DFT results

Rb1 Sc1 Te2 in R-3m, rhombohedral, (11-20) face, 6.4 Å film / HISS (remark: doubtful: it includes the strain energy of another functional's geometry) / γ_surf 0.45 J/m²
Cu1 Rh5 in C2/m, monoclinic, (100) face, 11.9 Å film / MACE-MPA-0 (machine-learned potential) / γ_surf 2.57 J/m²
Cu1 In1 Rh1 Zr1 in F-43m, cubic, (110) face, 11.3 Å film / PET-OMAD-S (machine-learned potential) / γ_surf 1.49 J/m²
Co2 Rb2 Rh1 S4 in Fmmm, orthorhombic, (110) face, 4.9 Å film / DFT-PBEsol / γ_surf 0.79 J/m²
Ge1 Pt1 Sc1 in Pnma, orthorhombic, (001) face, 11.1 Å film / DFT-PBEsol / γ_surf 1.84 J/m²
Au1 Cu2 Ni1 Sn2 in C2/m, monoclinic, (100) face, 13.0 Å film / DFT-r2SCAN / γ_surf 0.89 J/m²
Ru2 Ta1 in I41/amd, tetragonal, (001) face, 18.0 Å film / DFT-HSE06 (remark: doubtful: it includes the strain energy of another functional's geometry) / γ_surf 2.83 J/m²
KP in P212121, (100) surface, 12.0 Å film / MS-PBEl (remark: doubtful: it includes the strain energy of another functional's geometry) / γ_surf 0.36 J/m²